crystal  case  method  remark  solute segregation energy, referenced to a substitutional site in bulk Mo (negative values favour segregation) [eV]
Mg at the Σ5 (001) twist grain boundary in bcc Mo  substituting on the most compressed Mo site, one solute atom per 0.99 nm²  r²SCAN  this method missed its lab check  0.06